Simulation summary

Crystal, Case, Method, Remark, Initial-state ΔBE(Zn 1s) vs. the Zn mean in the defect-free film [eV], Initial-state chemical shift of the Zn 1s XPS binding energy from the same atom's defect-free value [eV]
a-InGaZnO4, "Zn atom (bonded to 4 O; 3.58 Å from the defect) at an O vacancy (charge +2; the missing O was bonded to 2 In, 1 Ga and 1 Zn; nearest metals Ga at 2.2 Å, Zn at 2.4 Å, In at 2.4 Å, In at 3.0 Å and Zn at 3.4 Å)", r²SCAN, "not checked against measurements; a learned potential made the glass; without the cell's charged background, about 0.2 eV higher per unit of positive charge; with the core hole its sign may differ", 0.17, 0.02